LiC6 [P6/mmm], (10-10) face, film 11.2 angstroms in thickness | PET-OMat-S (machine-learned potential) | surface energy: 3.78 J/m²
Ni3In2Bi2 [C2/m] | DFT (PBEsol) | average volume per atom: 18.8 Å^3/atom
LuIn3 [Pm-3m], (111) face, film 5.2 angstroms in thickness | PET-OMAD-S (machine-learned potential) | surface energy: 0.72 J/m²
B20 MnSi | DFT (LDA) | near-Fermi-level density of states (DOS, window half-width ≈ 0.2 eV): 0.655 states/eV per atom | degree of spin polarisation around EF: -42.36 % | largest atomic spin magnetic moment: 1.060 μ_B; vs expt.: ordered moment = 0.4 μB (B20, for Mn, approximate, low-temperature helical phase)
AlGa3N4 [P-43m] | PET-OMat-S (machine-learned potential) | E_mix (ref. GaN and AlN, both F-43m): 1.805 meV atom⁻¹
NiZnInSb [P3m1], (11-20) face, film 6.4 angstroms in thickness | DFT (PBE) | E_vac − EF: 4.51 eV
In2Ga2S3Se [P3m1], Hg substituting for In (next to 1 In and 3 Se), under +1.5% of biaxial strain in the (0001) plane, 1 in 8 | PBE+D3(BJ) | calculated largest eigenvalue gap in the neighborhood of the Fermi level: 0.387 eV | calculated E_LUMO − E_HOMO: 0.000 eV
MgGeO3 ilmenite, neutral V(Ge), periodic cell with 40 atoms | DFT (PBEsol) | average outward breathing displacement of the defect's nearest neighbours: 0.234 angstrom | maximum change in position of a host atom: 0.303 angstrom
InGaNAs [P3m1], (11-20) face, film 3.8 angstroms in thickness | DFT (PBEsol) | surface energy: 0.50 J/m²
Tc3Ni [Pm-3m] | DFT (PBEsol) | bulk modulus B: 312 GPa
RbKS3 [Cmc21] | HSE06@PBE | calculated energy gap: 2.39 eV
Mg2ZnO3 [P2/m], neutral V(O) (site 4 of 4), 48-atom cell, chemical potentials of the pure elements | BLYP | defect formation energy: 5.55 eV
WC-type MoN, (11-20) face, film 10.1 angstroms in thickness | DFT (PBE) | E_vac − EF: 4.30 eV; vs expt.: MoN (phase not stated): work function = 5.33 eV (capacitor top electrode material)
TiNbO4 [I-4m2], (100) face, film 3.9 angstroms in thickness | DFT (PBEsol) | surface energy: 0.61 J/m²
In5P3As2 [Cm], (010) face, film 8.6 angstroms in thickness | PBE+D3(BJ) | valence band maximum below the vacuum level: 4.99 eV
SnGe3O4, sheet | DFT (PBEsol) | me*: 0.71 m₀
TiIrO4 [Cmmm], (010) surface, 6.4 Å film | DFT (PBEsol) | near-Fermi-level density of states (DOS, window half-width ≈ 0.2 eV): 0.612 states/eV per atom
TiO2, (001) film, about 9 Å thick | DFT (PBEsol) | a-axis length: 3.716 angstrom | length of lattice vector b: 5.906 angstrom | mean distance to the closest neighbouring atom: 1.839 angstrom | thickness d from the bottommost to the topmost atom: 7.750 angstrom
As4P [Cm], neutral V(As) (site 4 of 8), P-rich environment, 30 atoms per supercell | DFT (PBE) (remark: doubtful: it includes the strain energy of another functional's geometry) | defect formation energy: 1.36 eV
MgSnN2 [R3m], O(N) (next to 3 Mg and 1 Sn), 1 in every 14 substituted | DFT (PBEsol) | a-axis length: 3.418 angstrom | unit-cell edge length c: 16.78 angstrom | avg. dopant–NN distance (4 neighbors): 2.091 angstrom | per-atom volume change ΔV/V0: 0.550 %
CsYCdSe3 [Cmcm], neutral Se vacancy (4-fold site), 36-atom cell, from the pure elements | PW91 (remark: doubtful: it includes the strain energy of another functional's geometry) | defect formation energy: 2.19 eV
L10 PtPd [P4/mmm], neutral V(Pd), (001) biaxial strain ε = -0.75%, 32-atom cell, Pt-rich limit | DFT (PBE) | defect formation energy: 0.92 eV
alpha-Si3N4, C(N) (site 3 of 4), 1 in every 16 substituted | DFT (PBE) | a-axis length: 7.824 angstrom | unit-cell edge length c: 5.692 angstrom | avg. dopant–NN distance (3 neighbors): 1.816 angstrom | per-atom volume change ΔV/V0: 1.319 %
B2 CsBr, neutral Li(i), periodic cell with 32 atoms | DFT (PBEsol) | maximum change in position of a host atom: 0.522 angstrom
wurtzite InSb [P63mc], (10-10) surface, 16.2 Å film | WC (remark: doubtful: it includes the strain energy of another functional's geometry) | surface energy: 0.37 J/m²
InGaAlN3 [P3m1], under -1.5% of biaxial strain in the (0001) plane (on the ordered crystal's own axes) | DFT (PBE) | a-axis length: 3.242 angstrom | unit-cell edge length c: 8.216 angstrom
InGaPAs [P3m1], neutral V(In), 36-atom cell, chemical potentials of the pure elements | DFT (PBEsol) | defect formation energy: 2.31 eV
Ge2TeSe [Pmc21], 2D form, 3-layer slab | DFT (LDA) (remark: doubtful) | electron affinity χ: 3.85 eV
TiCd [P4/nmm] | PW91 | near-Fermi-level density of states (DOS, window half-width ≈ 0.2 eV): 0.587 states/eV per atom
HfZr2TiO8 [I-42m], neutral V(O) (4-fold site), periodic cell with 24 atoms | DFT (PBE) | maximum change in position of a host atom: 0.150 angstrom
PbSnSSe [R3m], (11-20) face, film 6.3 angstroms in thickness | DFT (PBEsol) | electron affinity χ: 3.99 eV
FeCo5 [P-6m2], Ni(Co) (site 3 of 3), Ni doping level: 2.22% | DFT (PBEsol) | near-Fermi-level density of states (DOS, window half-width ≈ 0.4 eV): 1.195 states/eV per atom | degree of spin polarisation around EF: -27.98 % | total spin moment per cell: 89.91 μ_B | largest atomic spin magnetic moment: 2.145 μ_B